Simulation summary

Calculations on a H interstitial defect (H_i) in KSmSe2 in R-3m with the study of a defect (r2SCAN+rVV10, against HSE06's band edges) yield a defect's formation energy in mid-gap, under the growth that favours it of 1.78 eV.
With the study of a defect (r2SCAN, against HSE06's band edges), we obtain for an O substitutional on N (O_N) in perovskite LaWN3 a defect's formation energy in mid-gap, under the growth that favours it of -0.49 eV.
With the study of a defect (r2SCAN+rVV10, against HSE06's band edges), we obtain for interstitial H in CsCdBr3 in P63/mmc a defect's formation energy in mid-gap, under the growth that favours it of 2.04 eV.
With the study of a defect (r2SCAN+rVV10, against HSE06's band edges), we obtain for Sb on Te's site in LiZn2AlTe4 in Pnma a defect's formation energy in mid-gap, under the growth that favours it of 0.50 eV, a peak energy of the acceptor's emission of 0.69 eV and a defect's classical barrier to capture of 0.18 eV.
Calculations on a H interstitial defect (H_i) in Ag3PS4 in Pmn2_1 with the study of a defect (r2SCAN, against HSE06's band edges) yield a defect's formation energy in mid-gap, under the growth that favours it of 1.55 eV.
With the study of a defect (r2SCAN+rVV10, against HSE06's band edges), we obtain for a H interstitial defect (H_i) in NaCaAs in Pnma a defect's formation energy in mid-gap, under the growth that favours it of 1.09 eV.
With the study of a defect (r2SCAN+rVV10, against HSE06's band edges), we obtain for a H interstitial defect (H_i) in Na2Sn2S3 in C2/c a defect's formation energy in mid-gap, under the growth that favours it of 1.47 eV.
Calculations on a H interstitial defect (H_i) in BaSnS3 in Pnma with the study of a defect (r2SCAN+rVV10, against HSE06's band edges, with one trapped carrier's self-interaction removed) yield a defect's formation energy in mid-gap, under the growth that favours it of 0.64 eV.
Calculations on a H interstitial defect (H_i) in Cd4SiS6 in Cc with the study of a defect (r2SCAN+rVV10, against HSE06's band edges) yield a defect's formation energy in mid-gap, under the growth that favours it of 0.73 eV and a formation energy of interstitial H⁺ at the valence-band top of -0.56 eV.
With the study of a defect (r2SCAN, against HSE06's band edges), we obtain for a H interstitial defect (H_i) in Ca3Mg2Bi2Te2 in R-3m a defect's formation energy in mid-gap, under the growth that favours it of 1.54 eV and a formation energy of interstitial H⁺ at the valence-band top of 1.58 eV.
Calculations on S on Cl's site in Cs2HfCl6 in Fm-3m with the study of a defect (r2SCAN+rVV10, against HSE06's band edges) yield a defect's formation energy in mid-gap, under the growth that favours it of 1.35 eV.
Calculations on a H interstitial defect (H_i) in CuTe2Br in P2_1/c with the study of a defect (r2SCAN+rVV10, against HSE06's band edges) yield a defect's formation energy in mid-gap, under the growth that favours it of 1.57 eV.